First-principles data

formula & space group & system & method & remark & result \\
\hline
hafnium zirconate & Pc & Mg on the Hf site complexed with Ti on the Hf site, polar orthorhombic phase, Hf and Zr in alternate (001) planes, charge 0, atom: Mg with 7 O at 2.00 to 2.56 Å, part of the defect & PBEsol ΔSCF on r2SCAN geometries & such values missed their lab check, which had only other elements; the frozen core may make Mg's shifts 10 to 20% too large & Mg 2p BE shift referenced to the magnesium-on-hafnium defect with charge -2 0.25 eV \\
a-Ta$_{2}$O$_{5}$ & - & one Kr atom, most stable site in a single supercell, center 3.22 Å from the nearest unperturbed host atom, shortest guest–host distance d(Kr–O) = 3.25 Å, static & r2SCAN+rVV10 & a learned potential made the glass & atoms-in-molecules (AIM) charge on krypton 0.02 e; maximum displacement magnitude among the glass matrix atoms 0.04 Å; deformation energy of the glass 0.01 eV \\
tetragonal perovskite barium titanium oxide & - & Ir on the Ba site & r2SCAN with HSE06 band edges & the perfect host is probably unstable at 0 K; spin-orbit coupling matters here, and is left out; less sure for a partly filled d or f shell; a charge may not be stable; the host's gap is unsure & transition level ε(4+/3+) measured from the VBM 0.91 eV; transition level ε(4+/3+) measured down from the CBM 2.40 eV; transition level ε(3+/2+) measured from the VBM 1.21 eV; transition level ε(3+/2+) measured down from the CBM 2.10 eV; transition level ε(2+/1+) measured from the VBM 1.37 eV; transition level ε(2+/1+) measured down from the CBM 1.94 eV \\
Mg3CdTe4 & P-43m & Pt on Cd's site, an ordered alloy & HSE & - & highest stable charge state 1 e; lowest stable charge state q -2 e \\
hydroxylated monoclinic ZrO2(-111), with 4.5 bridging OH per nm² & - & F atom (in C5HF6O2; bonded to C; one of 6 alike) of reacted hexafluoroacetylacetone (enol) (split into C5HF6O2 (on Zr) and H (on O)), coverage 0.75 per nm² & PBEsol ΔSCF on r2SCAN+rVV10 geometries & not checked against measurements; other products may be lower & F 1s binding energy shift with respect to F bonded to C in Hhfac vapor, average of 6 like atoms -1.25 eV \\
hydroxylated monoclinic HfO$_{2}$($\bar{1}$11) with terminal and bridging OH densities of 2.3 and 2.3 nm⁻² respectively & - & band of the torsion of OH bonded to Hf (mixed with the motion of the slab's own bonds; one mode per cell) at the reacting site before the step O-H* + TiCl4 → O-TiCl3* + HCl, simulation cell of 1.3 nm² & GGA-PBEsol & not checked against measurements; less sure, as it couples to atoms that were held; rough, from few k-points & per-cell infrared absorption intensity summed over x and y in the surface plane 200 km/mol \\
O vacancy with added S near the amorphous Al$_{2}$O$_{3}$/amorphous In$_{3}$GaZn$_{2}$O$_{8}$ interface & - & 0.4 Å from interface 1 on the amorphous Al$_{2}$O$_{3}$ side & HSE & one site in one model; a metastable level; the glass itself may hold the carrier; the passivant doesn't stay bonded at the defect; includes a wider rearrangement of the stack; its depth differs with its charge; this method missed its lab check & +5/+4 trap level above the valence band edge of amorphous In$_{3}$GaZn$_{2}$O$_{8}$ 0.88 eV \\
bixbyite indium sesquioxide & Ia$\bar{3}$ & Er on the In site, C2 site of the In sublattice, net charge +2, ignoring scattering by free electrons and holes & r2SCAN + T-matrix and Boltzmann transport & this method missed its lab check on dopants that give free carriers; the defect's scattering is probably a little low & defect concentration giving Δκ$_{L}$/κ$_{L}$,0 = −10% at 300 K 4e+19 cm⁻³; defect concentration giving Δκ$_{L}$/κ$_{L}$,0 = −50% at 300 K 7.4e+20 cm⁻³ \\
IGZO & R3m & Co on the Ga site, ordered supercell, q = 0, 2 unpaired spins, defect density 1e20 cm⁻³ & r2SCAN + T-matrix and Boltzmann transport & this method missed its lab check; leaves out scattering by the defect's spin or reorientation; the real, disordered material conducts heat much less well & mean phonon scattering rate at 0.5 THz due solely to defect-induced IFC changes 0.0020 ns⁻¹; mean phonon scattering rate at 1 THz due solely to defect-induced IFC changes 0.027 ns⁻¹; mean phonon scattering rate at 1.5 THz due solely to defect-induced IFC changes 0.14 ns⁻¹; mean phonon scattering rate at 2 THz due solely to defect-induced IFC changes 0.43 ns⁻¹ \\
amorphous multicomponent oxide with In, Ga and Zn cations in a mole ratio of 1:1:4 & - & H atom (neighbours Ga at 1.63 Å (which has 3 O), Zn at 1.80 Å (3 O); nearest O at 2.83 and 2.89 Å) at an O vacancy holding two H (charge +2; as one H on metal and a hydroxyl; the missing O was bonded to 1 In, 1 Ga and 2 Zn; nearest metals Ga at 1.9 Å, Zn at 2.0 Å, In at 2.6 Å, Ga at 3.3 Å and Zn at 3.5 Å) & r²SCAN & such values missed their lab check, which had only other elements; a learned potential made the glass; the structure isn't a minimum in HSE06 & electric quadrupole coupling constant C_Q of the ²H nucleus 0.062 MHz; quadrupole asymmetry parameter η 0.45 \\
conversion of H$_{2}$O$_{2}$ and GeF$_{2}$(OH)(SiH$_{3}$) to H$_{2}$O and GeF$_{2}$(OH)(OSiH$_{3}$) in an aqueous medium & - & solutes in molecular (undissociated) form, 1 M in pure water, implicit solvation only & PBE0-D3(BJ)/SMD//B3LYP-D4 & checked against only a few measurements & reaction Gibbs energy Δ$_{r}$G at 25 °C -397.9 kJ mol⁻¹ \\
cyclo[CH$_{2}$CH$_{2}$CH$_{2}$CH$_{2}$CH$_{2}$CH$_{2}$]_ads → cyclo[CH$_{2}$CH$_{2}$CH$_{2}$CH$_{2}$CH$_{2}$CH]_ads + H_ads at the platinum (111) surface & - & - & r2SCAN+rVV10//rev-vdW-DF2 & the same calculation in rev-vdW-DF2 missed its lab check & barrier height from the adsorbed reactant to the transition state 0.58 eV; E$_{a}$,app (from the gas-phase reactant) -0.36 eV \\
amorphous multicomponent oxide with In, Ga and Zn cations in a mole ratio of 10:1:1 & - & O atom (bonded to 3 In; 2.37 Å from the defect) at an O vacancy (charge +2; the missing O was bonded to 4 In; nearest metals In at 2.0 Å, In at 2.2 Å, In at 2.3 Å, In at 2.3 Å and Ga at 3.4 Å) & LAK on r2SCAN geometries & such values missed their lab check; a learned potential made the glass & ¹⁷O quadrupolar coupling constant C_Q 2.39 MHz \\
intermediate in the aqueous cleavage of the Si-C bond of Si(OH)2-CH2 in the ring Si(OH)2CH2(SiH2CH2)2 (a cluster model of SiC or SiCO) by HF & - & 3 further explicit waters, etchant at 1 mol/L, associative path; at this point: adduct & B3LYP-D4/C-PCM & - & Si–C distance to the leaving group 1.890 Å; length of the new Si-F bond 1.793 Å; angle between the newly formed bond and the leaving-group bond 91 deg \\
SiO$_{2}$/Si$_{3}$N$_{4}$ & - & added O atom (bonded to 2 Si at 1.60 to 1.63 Å with an angle of 122°; 2.9 Å into the amorphous Si3N4 from the interface) at interstitial O (charge +1; spin moment 1 μB; 2.9 Å into the amorphous Si3N4 from the interface) in a stack & HSE & one small model of the interface; atoms move off their sites & O IAO charge (ground state) -0.89 e \\
Mo(110) slab with a p(2×1) array of O adatoms in threefold-coordinated hollows (½ monolayer) & - & reacted Hf(MeCp)2Me(OMe) (split into C13H17HfO (on Mo and O) and CH3 (on Mo)), θ = 0.55 nm⁻² & r2SCAN on r2SCAN+rVV10 geometries & other products may be lower & Φ (with adsorbate) 3.76 eV \\